Simulation summary

Calculations on a Ga atom (neighbours O at 1.86, 1.89 and 1.92 Å; H at 1.54 Å; nearest metal Ga at 2.75 Å; 1.54 Å from the defect) at an O vacancy holding one H (charge -1; as H on metal; the missing O was bonded to 3 In and 1 Ga; nearest metals Ga at 1.9 Å, In at 2.6 Å, In at 2.7 Å, In at 3.1 Å and Ga at 3.2 Å) in low-density a-InGaZnO4 (ρ = 5.53 g/cm³) with LAK on r²SCAN geometries (remark: such values missed their lab check; a learned potential made the glass; metals trap two of the electrons, and in HSE06 such forms are almost never as stable as charge +1; includes a lasting rearrangement of the glass) yield a quadrupole coupling C_Q of ⁷¹Ga of -33.6 MHz and a field-gradient asymmetry η of 0.42.

With HSE06 on r²SCAN geometries, we obtain for a Ga atom (bonded to 4 O; 3.70 Å from the defect) at an O vacancy holding one H (charge -1; as H on metal; the missing O was bonded to 3 Ga; nearest metals Ga at 1.5 Å, Ga at 1.7 Å, Ga at 1.9 Å, Ga at 3.3 Å and Ga at 3.5 Å) in amorphous Ga-Zn oxide (Ga:Zn = 5:1) (remark: such values missed their lab check; a learned potential made the glass; metals trap two of the electrons, and in HSE06 such forms are almost never as stable as charge +1) a quadrupole coupling C_Q of ⁷¹Ga of 28.8 MHz.

Calculations on a Ga atom (bonded to 4 O; 3.29 Å from the defect) at interstitial H (charge +1; as a hydroxyl; nearest metals Ga at 2.4 Å, In at 2.6 Å, In at 2.7 Å, In at 2.9 Å and In at 3.0 Å) in amorphous indium gallium zinc oxide with an atomic ratio of In:Ga:Zn = 1:2:1 with r2SCAN (remark: such values missed their lab check; a learned potential made the glass) yield a quadrupole coupling C_Q of ⁷¹Ga of 20.0 MHz and a field-gradient asymmetry η of 0.38.

Calculations on a Ga atom (bonded to 4 O at 1.82 to 1.89 Å) (the higher in coupling of 2 such) in amorphous In-Ga-Zn oxide (In:Ga:Zn = 1:3:2) (defect-free, quenched sample 2) with LAK on r²SCAN geometries (remark: such values missed their lab check; a learned potential made the glass) yield a quadrupole coupling C_Q of ⁷¹Ga of 12.4 MHz.

Calculations on a Ga atom (with a share of the trapped electrons; neighbours O at 1.90, 1.96 and 1.99 Å; nearest metal Ga at 2.49 Å; 1.62 Å from the defect) at an O vacancy (charge 0; the missing O was bonded to 3 Ga; nearest metals Ga at 1.6 Å, Ga at 1.6 Å, Ga at 3.0 Å, Ga at 3.1 Å and Ga at 3.8 Å) in amorphous Ga2O3 with r2SCAN (remark: such values missed their lab check; a learned potential made the glass) yield a quadrupole coupling C_Q of ⁷¹Ga of -24.8 MHz and a field-gradient asymmetry η of 0.27.

Calculations on a Ga atom (with a share of the trapped electrons; neighbours O at 1.88, 1.91 and 1.95 Å; nearest metal Ga at 2.56 Å; 1.7 Å from the defect) at an O vacancy (charge 0; the missing O was bonded to 1 In and 2 Ga; nearest metals Ga at 1.7 Å, Ga at 1.7 Å, In at 2.5 Å, In at 2.9 Å and Ga at 3.2 Å) in amorphous In-Ga-O with In:Ga = 1:1 with LAK on r²SCAN geometries (remark: such values missed their lab check; a learned potential made the glass) yield a quadrupole coupling C_Q of ⁷¹Ga of 19.3 MHz and a field-gradient asymmetry η of 0.76.

Calculations on a Ga atom (bonded to 4 O; 2.67 Å from the defect) at interstitial H (charge -1; as H on metal; nearest metals Ga at 1.6 Å, Zn at 2.5 Å, Ga at 2.7 Å, In at 2.9 Å and In at 3.3 Å) in amorphous indium gallium zinc oxide with an atomic ratio of In:Ga:Zn = 1:4:1 with r2SCAN (remark: such values missed their lab check; a learned potential made the glass; usually not the lowest form at this charge) yield a quadrupole coupling C_Q of ⁷¹Ga of 21.3 MHz and a field-gradient asymmetry η of 0.14.

With LAK on r²SCAN geometries, we obtain for a Ga atom (bonded to 4 O; 3.60 Å from the defect) at interstitial H (charge -1; as a hydroxyl; nearest metals Ga at 2.5 Å, Ga at 2.5 Å, Zn at 2.6 Å, Zn at 2.7 Å and Ga at 3.1 Å) in amorphous Ga-Zn-O with Ga:Zn = 2:1 (remark: such values missed their lab check; a learned potential made the glass; metals trap two of the electrons, and in HSE06 such forms are almost never as stable as charge +1; includes a lasting rearrangement of the glass; the sign means little, as η is near 1) a quadrupole coupling C_Q of ⁷¹Ga of -6.3 MHz.

Calculations on a Ga atom (bonded to 5 O; 2.84 Å from the defect) at interstitial H (charge -1; as a hydroxyl; nearest metals Zn at 2.3 Å, Zn at 2.4 Å, Ga at 2.7 Å, Zn at 2.7 Å and Ga at 2.7 Å) in amorphous indium gallium zinc oxide with an atomic ratio of In:Ga:Zn = 2:2:1 with LAK on r²SCAN geometries (remark: such values missed their lab check; a learned potential made the glass; the structure isn't a minimum in HSE06; metals trap two of the electrons, and in HSE06 such forms are almost never as stable as charge +1) yield a quadrupole coupling C_Q of ⁷¹Ga of 11.1 MHz.

With LAK on r²SCAN geometries, we obtain for a Ga atom (neighbours O at 1.83, 1.84, 1.88 and 1.91 Å; nearest metal Ga at 2.83 Å; 2.77 Å from the defect) at interstitial H (charge +1; as a hydroxyl; nearest metals Ga at 2.4 Å, Ga at 2.5 Å, In at 2.5 Å, Ga at 2.8 Å and Ga at 2.9 Å) in amorphous In-Ga-O with In:Ga = 1:5 (remark: such values missed their lab check; a learned potential made the glass; the sign means little, as η is near 1) a quadrupole coupling C_Q of ⁷¹Ga of 21.4 MHz and a field-gradient asymmetry η of 0.91.